Q: What does G0W0@ωB97X-D3(BJ)//ωB97X-D3(BJ) give for gaseous IrI(CO) (name: carbonyliodoiridium) (remark: not checked against measurements; a ground state's spin is unsure)?
A: The vertical ionization energy from occupied level 13 (counted from the HOMO, degenerate levels as one) is 20.5 eV and the vertical ionization energy from occupied level 14 (counted from the HOMO, degenerate levels as one) is 35.5 eV.

Q: What does r2SCAN+rVV10 give for a B adatom on Ir(100)?
A: The adatom–Ir bond length (shortest) at the lowest-barrier diffusion transition state is 1.93 Å, the vertical distance above the clean surface's outermost atom at the saddle of the minimum-barrier hop is 1.35 Å, the Bader charge at the saddle point of the lowest-barrier hop is 0.57 e and the adatom spin moment magnitude (Hirshfeld) at the lowest-barrier hopping saddle point is 0.00 μB.

Q: What does HSE give for the vacancy–Si complex (Vac_O–Si_Hf) in ordered Hf0.5Zr0.5O2 (#7) (on the O site with 2 Hf + 1 Zr neighbours at a mean 2.11 Å, net spin 1 μB at charge +1 and 0 μB at charge 0, in a metastable form at charge +1) (remark: it has rearranged away from the named sites; one charge is never the lowest (negative U); the host also self-traps holes; such energies were too low in their lab check)?
A: The photon energy of vertical emission on hole capture at charge 0, if radiative is 1.32 eV and the vertical excitation energy from the VBM to the defect level, initial charge state +1 is 4.23 eV.

Task: estimate the r²SCAN result for a Zn atom (bonded to 4 O; 2.40 Å from the defect) at interstitial H (charge -1; as a hydroxyl; nearest metals Zn at 2.3 Å, Zn at 2.4 Å, Ga at 2.6 Å, Zn at 2.9 Å and Ga at 2.9 Å) in amorphous ternary oxide containing gallium and zinc in a mole ratio of 1 to 1 (remark: such values missed their lab check; a learned potential made the glass; metals trap two of the electrons; includes a lasting rearrangement of the glass).
Answer: ⁶⁷Zn quadrupole coupling C_Q (eQV_zz/h) -8.3 MHz and asymmetry parameter of the nuclear quadrupole interaction 0.60